{"formula": "(Zn, Ta) co-doped anatase TiO₂ (4 Zn_Ti + 8 Ta_Ti in 12 f.u.)", "case": "lowest in energy of the arrangements tried, relaxed to σij = 0, P1̄ space group, indexed on the ideal anatase cell with a ≤ b", "xc": "PBEsol on r²SCAN+rVV10 geometries", "remark": "not checked against measurements", "a-axis Born effective charge averaged over the O atoms [e]": -2.63, "average Born dynamical charge of O along b [e]": -2.78, "average Born effective charge of O along the c axis [e]": -2.43}
{"formula": "hydroxylated α-cristobalite SiO₂(101) (single silanols, 4.9 OH/nm²)", "case": "band of the O-H stretch of hydrogen-bonded OH bonded to Si (one mode per cell) at the reacting site after the step O-H* + HfCp2Cl2 → O-Hf(C5H5)2Cl* + HCl, lateral cell size 1.6 nm²", "xc": "PBEsol", "remark": "not checked against measurements; the product may have lower forms", "integrated IR absorption intensity per cell, polarised along the surface normal [km/mol]": 180}
{"formula": "InGaZnO₄ (amorphous)", "case": "O atom (bonded to 1 In, 2 Ga and 1 Zn; 3.33 Å from the defect) at an O vacancy with one H 3.5 Å away (charge -1; as H on metal; the missing O was bonded to 3 In and 1 Ga; the metals nearest to the vacant site are In at 1.6 Å, In at 1.8 Å, In at 2.2 Å, Zn at 3.5 Å and Ga at 3.6 Å)", "xc": "r2SCAN", "remark": "not checked against measurements; a learned potential made the glass; metals trap two of the electrons, and in HSE06 such forms are almost never as stable as charge +1; without the cell's charged background, about 0.2 eV higher per unit of positive charge; with the core hole its sign may differ", "O 1s binding energy shift without final-state effects, relative to the O average in the defect-free film [eV]": 0.36, "initial-state chemical shift of the O 1s XPS binding energy from the same atom's defect-free value [eV]": 0.03}
{"formula": "bare (1̄11) surface of monoclinic HfO₂", "case": "Cl atom (bonded to 2 Hf of the surface) of reacted PCl3 (split into Cl2P (on Hf and O) and Cl (on Hf)), 0.76 nm⁻² coverage", "xc": "PBEsol ΔSCF on r²SCAN+rVV10 geometries", "remark": "not checked against measurements; other products may be lower", "Cl 2p3/2 binding energy shift relative to Cl bonded to P in gas-phase PCl₃ [eV]": -2.80}
{"formula": "θ-Al2O3", "sg": "C2/m", "case": "F on O's site next to F on O's site, charge +1, spin 1/2, on the O site with 3 Al at a mean 1.83 Å and the O site with 3 Al at a mean 1.79 Å, about C1 symmetry, nucleus: F with 3 Al at 1.84 to 1.98 Å, part of the defect, 1.9 Å from the atom with the most spin", "xc": "DD-PBE0 on HSE06 geometries", "remark": "this charge is never the stable one", "isotropic ¹⁹F hyperfine coupling constant [MHz]": 1631, "¹⁹F axial hyperfine parameter (A∥ − a_iso)/2 [MHz]": 123, "net unpaired spin inside the atomic Voronoi polyhedron [electrons]": 0.109}
{"formula": "clean Ti(0001) surface", "case": "C atom (in C2H6N; bonded to 3 H and N) of reacted SiMe2(NMe2)2 (split into C4H10NSi (on Ti), 2 × H (on Ti) and C2H6N (on Ti)), 0.84 nm⁻² coverage", "xc": "r²SCAN on r²SCAN+rVV10 geometries", "remark": "other products may be lower", "ground-state Bader charge of C [e]": 0.38, "Bader charge of C with the core hole (hole charge included) [e]": -0.80, "increase in the adsorbate's Bader electron population with the core hole (an overestimate of the charge transfer)": 0.55}
{"formula": "monoclinic zirconium dioxide", "sg": "P2₁/c, no. 14", "case": "carbon–strontium complex (CO–SrZr), charge +1, spin 1/2, on the O site with 3 Zr at a mean 2.09 Å, about C1 symmetry, nucleus: Sr with 6 O at 2.31 to 2.44 Å and 1 C at 2.54 Å, part of the defect, 2.54 Å from the atom with the most spin", "xc": "HSE06", "remark": "this charge is never the stable one", "f-projected spin magnetization within the atom's PAW sphere [electrons]": 0.002}
{"formula": "polar orthorhombic (Pca21) Hf0.5Zr0.5O2 with Ge on 6.25% of the cation sites and Ce on 6.25% of the cation sites", "case": "stress-free, one quasi-random Hf14Zr14Ge2Ce2O64 cell, uniform polarization reversal with oxygen crossing the cation planes, through Pbcm", "xc": "r²SCAN+rVV10", "remark": "not checked against measurements", "ferroelectric switching energy barrier [meV per formula unit]": 145.7, "end-point energy difference of the switching path (final minus initial) at fixed dopant arrangement [meV per formula unit]": -5.8, "Ps along c (ΔP/2) [μC/cm²]": 77.2}
{"formula": "cubic purple plague (AuAl₂)", "sg": "Fm3̄m, no. 225", "case": "gallium-for-aluminum substitution (GaAl)", "xc": "optB86b-vdW on r²SCAN geometries", "remark": "not checked against measurements", "defect formation energy of dissolved Ga, chemical potentials fixed by bulk Ga and bulk Al [eV]": 0.39}
{"formula": "a single Hf adatom on Cu(110)", "xc": "transition-state theory on r²SCAN+rVV10", "remark": "this method missed its lab check on barriers; the adatom is metastable, as it's lower once it enters or rearranges the surface; the adatom is partly embedded, or the surface buckles under it; the prefactor is assumed, and may be tenfold off; only a scale, as the barrier is under 3 kT", "single-path rate of place exchange between adatom and surface atom at 25 °C [s⁻¹]": 5.5e+11, "single-path rate of place exchange between adatom and surface atom at 100 °C [s⁻¹]": 7.4e+11, "single-path rate of place exchange between adatom and surface atom at 250 °C [s⁻¹]": 1e+12, "single-path rate of place exchange between adatom and surface atom at 400 °C [s⁻¹]": 1.3e+12}
{"formula": "orthorhombic phosphorus (P)", "sg": "Cmce, no. 64", "case": "black-phosphorus type, lattice parameters a < c < b, tensile strain along [001] with other stresses relaxed", "xc": "r²SCAN+rVV10", "dilatation at 15% applied strain in tension [%]": 13.3, "dilatation at 17.5% applied strain in tension [%]": 15.2, "dilatation at 20% applied strain in tension [%]": 16.8, "dilatation at 22.5% applied strain in tension [%]": 17.9, "dilatation at 25% applied strain in tension [%]": 18.7, "dilatation at 27.5% applied strain in tension [%]": 18.3}
{"formula": "pseudomorphic Ag on bare cubic TaN(100)", "xc": "RPBE", "remark": "the same calculation in r2SCAN+rVV10 missed its lab check on wetting; a layer relaxed to another structure in this method; includes a change of the substrate itself; a soft, vacancy-free slab, unlike the real crystal", "energy change per atom on transferring metal from its unstrained bulk to monolayer 3 [eV]": -0.03}